With HSE06 on r²SCAN+rVV10 geometries, we obtain for the tetragonal (P42/nmc) phase of Hf0.5Zr0.5O2 doped with Mg on 3.12% of cation sites, with 1.56% of the O sites vacant for charge compensation (Zr16Hf15MgO63 SQS supercell, one configuration, matched to the polar phase's (111) plane at +1% biaxial strain, own lowest-energy orientation) (remark: not checked against measurements; the tetragonal cell is distorted, and is tetragonal only on average) a calculated bandgap energy (counting any defect levels) of 5.75 eV.
Calculations on a Ga atom (bonded to 4 O; 3.45 Å from the defect) at interstitial H (charge -1; as a hydroxyl; nearest metals In at 2.8 Å, In at 2.8 Å, In at 2.9 Å, In at 3.0 Å and In at 3.1 Å) in amorphous In-Ga-Zn-O (In:Ga:Zn = 2:1:1) with DFT-r2SCAN (remark: such values missed their lab check; a learned potential made the glass; it may ionize in a larger cell; metals trap two of the electrons, and in HSE06 such forms are almost never as stable as charge +1; includes a lasting rearrangement of the glass) yield a ⁷¹Ga quadrupolar coupling constant C_Q of 25.3 MHz and a η_Q of 0.34.
With PBE0-D3(BJ), we obtain for the gas-phase reaction Zr(NMe2)3(NSi2H6) → Zr(NMe2)3 + NSi2H6 (NSi2H6: disilylamido) an initial-state Zr-N bond length for the ligand that is lost of 2.117 Å, a total WMBO to the leaving ligand of 0.73, a reciprocal of the compliance constant of the bond that breaks of 201 N/m, a Σq_Bader over the atoms of the leaving ligand, reactant state of -0.70 e and a vertical electronic dissociation energy (unrelaxed fragments) of 492 kJ/mol.
With rev-vdW-DF2, we obtain for the reaction of adsorbed Al(CH3) with adsorbed H to give adsorbed Al and adsorbed CH4 on the Al/Sc-terminated (111) surface of Al3Sc a r(Al···C) of the scissile bond in the transition structure of 2.16 Å, a C-H separation at the saddle point for the nascent bond of 1.54 Å, a magnitude of the imaginary frequency at the transition state in the rigid-slab approximation of 1350 cm⁻¹ and a ZPVE correction to the forward barrier height of -0.05 eV.
With DFT-r2SCAN, we obtain for an In atom (bonded to 5 O and 1 H; to 6 O without the defect; 2.34 Å from the defect) at an O vacancy holding one H (charge +1; as H on metal; the missing O was bonded to 1 In, 2 Ga and 1 Zn; nearest metals Ga at 1.9 Å, Ga at 2.2 Å, In at 2.3 Å, Zn at 2.5 Å and Ga at 3.0 Å) in low-density a-InGaZnO4 (ρ = 4.75 g/cm³) (remark: such values missed their lab check, which had only other elements; a learned potential made the glass; the sign means little, as η is near 1) a ¹¹⁵In NMR quadrupolar coupling parameter C_Q of 201 MHz and a η_Q of 0.95.
With DFT-PBEsol, we obtain for wurtzite AlN with Sr on 4.17% of the cation sites and Si on 4.17% of the cation sites (stress-free, one quasi-random Al44Sr2Si2N48 cell, single domain) (remark: the same calculation in r2SCAN+rVV10 missed its lab check) a d33 of 6.3 pm/V, a d31 of -2.6 pm/V, a d15 of -3.9 pm/V and a film piezoelectric modulus d33,f under substrate clamping, along c of 4.67 pm/V.
With r²SCAN-D4//ωB97X-D3(BJ), we obtain for the gas-phase dissociation tmeda → (CH3)2NCH2CH2N(CH2)CH3 + H (parent molecule: tetramethylethylenediamine) (remark: not checked against measurements) a bond dissociation energy at 0 K of 3.68 eV.
Calculations on the gas-phase conversion of ZrCl4 to ZrCl3I via protonolysis by HI with release of HCl with transition-state theory with Eckart tunneling on CCSD(T)//ωB97X-D3(BJ) (remark: the same calculation in ωB97M-V missed its lab check on rates; its basis overbinds saddles with such heavy atoms, so the barrier is probably too low) yield a log10 of the high-pressure-limit rate constant (cm³ molecule⁻¹ s⁻¹) at 100 °C of -17.8, a log10 of the high-pressure-limit rate constant (cm³ molecule⁻¹ s⁻¹) at 200 °C of -16.7, a log10 of the high-pressure-limit rate constant (cm³ molecule⁻¹ s⁻¹) at 300 °C of -15.9 and a log10 of the high-pressure-limit rate constant (cm³ molecule⁻¹ s⁻¹) at 400 °C of -15.4.
Calculations on Ag on C's site in C in Fd-3m (in its lowest form at each charge) with DFT-HSE06 (remark: the spin is unsure) yield a min eig(P_ij), elastic dipole tensor, q = +1, E_F − E_VBM = 0 (positive for expansion) of 29.2 eV, an elastic dipole P_mid (intermediate eigenvalue, positive for outward expansion of the crystal), charge +1, E_F = VBM of 43.6 eV and a largest principal value of the elastic dipole tensor in charge state +1 with the Fermi level at the VBM (positive for lattice expansion) of 43.6 eV.
Calculations on gaseous SnH3(SiH3)⁺ (doublet, cation of: trihydrido(silyl)tin) with ωB97X-D3(BJ) yield a Sn–H interatomic distance (central atom to ligand) of 1.683 Å, an internuclear separation R(Sn–Si) of 2.866 Å, an angle between two Sn–H bonds of 118 ° and a bond angle ∠(H–Sn–Si) of 97 °.
Calculations on dissociation of adsorbed SiH3CH3 into SiH2CH3* and H* on Si-terminated NbSi2(10-12) with optB88-vdW//rev-vdW-DF2 (remark: the same calculation in rev-vdW-DF2 missed its lab check) yield a barrier height from the adsorbed reactant to the transition state of 0.05 eV and a transition-state energy relative to the gas-phase reactant of -0.65 eV.
With DFT-r2SCAN, we obtain for the asymmetric 48.9° grain boundary (1 -4 0)/(-10 -2 7) (Σ51) in fluorite CoSi2 a ΔV/A of 0.22 Å, a nearest-neighbor Si-Si distance (shortest) of 2.32 Å, a closest Si-Co approach of 2.13 Å and a nearest-neighbor Co-Co distance (shortest) of 2.48 Å.
With DFT-PBEsol, we obtain for perovskite CaZrO3 ((001) film at -1% biaxial strain, space group P21/m, pseudocubic axes a ≤ b) (remark: the same calculation in PBEsol on the r2SCAN+rVV10 structure missed its lab check) an a-axis high-frequency permittivity ε_∞ of 4.71, a relative permittivity at optical frequencies for E ∥ b of 4.62 and an ε_∞ (E ∥ c) of 4.72.
Calculations on an O atom (neighbours Ga at 1.84 Å (which has 4 O), Ga at 1.88 Å (3 O), Zn at 1.99 Å (4 O); 2.9 Å from the defect) at an O vacancy (charge +1; the missing O was bonded to 2 Ga and 1 Zn; nearest metals Ga at 1.7 Å, Ga at 2.2 Å, Ga at 3.1 Å, Zn at 3.3 Å and Zn at 3.4 Å) in amorphous In-Ga-Zn-O (In:Ga:Zn = 1:1:2) with LAK on r²SCAN geometries (remark: not checked against measurements; a learned potential made the glass; this form is never the stable one in HSE06) yield an isotropic component of the ¹⁷O hyperfine tensor of -104 MHz, a ¹⁷O hyperfine tensor eigenvalue closest to zero of -92.0 MHz, a principal ¹⁷O hyperfine coupling constant of intermediate magnitude of -93.0 MHz and a ¹⁷O HFC tensor principal value of greatest magnitude of -126 MHz.
With DFT-r2SCAN, we obtain for an O atom (bonded to 2 In and 1 Ga; 3.53 Å from the defect) at an O vacancy holding two H (charge 0; as two H on metals; the missing O was bonded to 3 In and 1 Zn; nearest metals Zn at 2.1 Å, In at 2.2 Å, In at 2.3 Å, In at 2.5 Å and Zn at 3.1 Å) in amorphous In-Ga-Zn-O (In:Ga:Zn = 4:2:3) (remark: not checked against measurements; a learned potential made the glass; with the core hole its sign may differ) an O 1s binding energy shift in the initial-state approximation, relative to the O mean in the pristine film of 0.30 eV and an initial-state contribution to the O 1s binding energy shift, referenced to the same atom with no defect present of 0.01 eV.
With HSE06 on r²SCAN geometries, we obtain for an O atom (bonded to 3 Ga; 3.18 Å from the defect) at an O vacancy holding one H (charge -1; as H on metal; the missing O was bonded to 3 Ga; nearest metals Ga at 2.1 Å, Ga at 2.2 Å, Ga at 2.3 Å, Ga at 3.1 Å and Ga at 3.7 Å) in a-In-Ga-O (cation ratio In:Ga = 1:5) (remark: such values missed their lab check; a learned potential made the glass; metals trap two of the electrons, and in HSE06 such forms are almost never as stable as charge +1; includes a lasting rearrangement of the glass) a NQCC C_Q for ¹⁷O of 5.02 MHz.